First-principles data

When the (11-20) surface plane of ordered ZnS$_{0.25}$Se$_{0.5}$Te$_{0.25}$ (No. 160) (film 10.0 angstroms in thickness) is calculated with PBEsol, the CBM depth below vacuum is 3.8 eV.
We ran HSE12 on the (010) surface plane of SrSnS$_2$ (No. 31) (film 11.8 angstroms in thickness) and found that its CBM depth below vacuum is 1.9 eV.
We ran HISS on the (010) surface plane of InAl$_2$N$_3$ (No. 44) (film 14.6 angstroms in thickness) and found that its CBM depth below vacuum is 3.6 eV.
We ran mBEEF on the (100) surface plane of baddeleyite-type hafnium oxide (film 10.0 angstroms in thickness) and found that its CBM depth below vacuum is 3.6 eV. In experiments on HfO2 (phase not stated), the electron affinity is 2.7 eV.
We ran v2-sregTM on a (001)-cut slab of yttrium oxide (≈13 Å thick, Y → Gd substitution at the outermost Y sites) and found that its CBM depth below vacuum is 1.7 eV.
When the (11-20) surface plane of KUF$_6$ (No. 148) (film 7.7 angstroms in thickness) is calculated with LDA+U, the CBM depth below vacuum is 5.0 eV.
When the (100) surface plane of Gd2S3-type scandium oxide (film 11.2 angstroms in thickness) is calculated with r²SCAN+rVV10, the CBM depth below vacuum is 3.9 eV.
We ran LDA on a sheet of Sb3AsS6 (remark: doubtful) and found that its CBM depth below vacuum is 4.7 eV.